DFT results

crystal & case & functional & remark & initial-state O 1s binding-energy shift (relative to its element's mean in the defect-free film) [eV] & initial-state O 1s binding-energy shift (relative to the same atom without the defect) [eV] \\
\hline
glassy InGaZnO$_{4}$ & O atom (bonded to 3 Ga; 3.64 Å from the defect) at interstitial H (charge +1; as a hydroxyl; nearest metals Zn at 2.5 Å, Ga at 2.5 Å, In at 2.6 Å, In at 3.4 Å and In at 3.4 Å) & r2SCAN meta-GGA & not checked against measurements; a learned potential made the glass; without the cell's charged background, about 0.2 eV higher per unit of positive charge; with the core hole its sign may differ & 0.72 & -0.01 \\